Compound, Theory, Result
"a-SiO2 model B, Se migration path Si(4+)-O-Al (Si(4+) replaced by Al, across #1, Si-O-Si 114 deg, strain -2.1%, charge -1)", "r2SCAN (CP2K, relaxed, arrangements: 3)", E_final − E_initial for the jump -0.580 eV
"hydrogen migrating in charge state +1 along Si⁰-Si²⁺-O (entry 20, with 2.36 Å Si-Si bond and 142° Si-O-Si angle) at the model B interface between (001) silicon and SiO2", "HSE06 (VASP, on relaxed structures, arrangements: 3)", formation energy ΔE_f w.r.t. the atom in c-Si and a host carrying the same net charge -1.43 eV
expulsion of CH2O from H3Si–OCH2F, "ωB97M-V (Psi4, basis: jun-cc-pV(Q+d)Z)", energy barrier 1.334 eV
a Σ11(113) grain boundary in Rh with S in hole 1, "LDA (VASP, on a learned potential's structure, mesh ang: 32)", segregation energy per defect -0.56 eV
"germanium jump along Si(IV)-S-Si(IV) in -3.9%-strained amorphous SiO2 with net charge +1 (model B, across bridge 9, a 129° Si-O-Si bridge with O replaced by S)", HSE06, E_final − E_initial for the jump 0.150 eV
"S–O co-doped Σ13(510) boundary of molybdenum (S in interstice 1, O in interstice 2)", r²SCAN, segregation energy per defect -2.83 eV; grain boundary energy (GBE) -1.62 J/m²; excess volume ΔV/A 0.748 angstrom; RA product 1.045 fΩ m²
oxygen adsorbed on Mo(110) after dosing 1000 L O2 at 300 K, the mean of r2SCAN and BEEF-vdW, adsorption energy of the last O atoms added -3.22 eV; mean adsorption energy of oxygen -3.78 eV
oxygen on a monolayer of Re on Os on Re(0001) at -1% strain, BEEF-vdW (VASP), adsorption energy ΔE_O at θ = 1/4 ML -3.39 eV; perpendicular O vibrational frequency at 1/4 ML 539 cm-1
oxygen diffusion along O–Si⁴⁺–O around site 12 in model B of the Si(001)/SiO2 interface (Si–O–Si bond angles of 138° and 133°) at an applied strain of +2.0%, "r2SCAN (VASP, on a learned potential's structure, repeats: 2x2x1)", E_final − E_initial for the jump -0.470 eV
oxygen on a monolayer of Co on Ir on Pt(111) at -5% strain, the mean of r2SCAN and BEEF-vdW, adsorption energy ΔE_O at θ = 1/4 ML -2.57 eV; adsorption energy of oxygen on increasing the coverage from 1/4 to 1/2 ML -2.23 eV; differential O adsorption energy from 1/2 to 1 ML -1.47 eV; swap energy of the two topmost layers of the oxygen-covered surface 0.23 eV per atom
F jump across site 22 along the 141° Si3+–O–Si4+ linkage in model A of the (111) Si/SiO2 interface with -2.3% applied strain and a net charge of -1, "HSE06 (VASP, on a learned potential's structure)", formation energy ΔE_f w.r.t. the atom in c-Si and a host carrying the same net charge -3.09 eV
oxygen adsorbed on Zr(0001) after dosing 10 L O2 at 450 K, kinetic Monte Carlo on r2SCAN (VASP), θ_O 0.25 ML
oxygen adsorbed on Ti(0001) after dosing 100 L O2 at 350 K, kinetic Monte Carlo on BEEF-vdW (VASP), θ_O 1 ML
(10-11) GB in Ru interstitially doped with C at positions 2 and 3, "LDA (VASP, on a learned potential's structure, grain ang: 16, mesh ang: 48, relaxed ang: 10)", segregation energy per defect -0.47 eV; grain boundary energy (GBE) -0.52 J/m²
+4%-strained palladium (111) surface with adsorbed O atoms, "r2SCAN (VASP, four layers)", adsorption energy ΔE_O at θ = 1/4 ML -1.73 eV; adsorption energy of oxygen on increasing the coverage from 1/4 to 1/2 ML -1.08 eV; perpendicular O vibrational frequency at 1/4 ML 415 cm-1
Σ11(332) GB in copper, "r2SCAN (CP2K, on a learned potential's structure, mesh ang: 27, transmission mesh ang: 130)", RA product 0.179 fΩ m²